Simulation summary

bare Ru(0001), tricarbonyl(2,3-dimethylbutadiene)ruthenium adsorbed on a full inhibitor layer of pyridine (bound by pyridine → pyridine*; 2.5 per nm²), 1.57 nm² cell by r²SCAN+rVV10 (remark: it binds more strongly between the inhibitors) → shortest distance from the molecule's H to an inhibitor's N 2.31 Å, height of the precursor's Ru above the undisturbed layer's top heavy atom 3.4 Å, net Bader charge of the adsorbed molecule -0.01 e